DFT results

DD-PBE0 + transition-state theory with r2SCAN prefactors run on interstitial H in amorphous InGaZnO4, 168-atom sample no. 6 (remark: a learned potential made the glass; the activation energy is too high, to judge by measurements) finished: log10 D (cm²/s) at 100 °C, q = +1 = -19.8, log10 D (cm²/s) at 200 °C, q = +1 = -16.0, log10 D (cm²/s) at 300 °C, q = +1 = -13.5, log10 D (cm²/s) at 400 °C, q = +1 = -11.7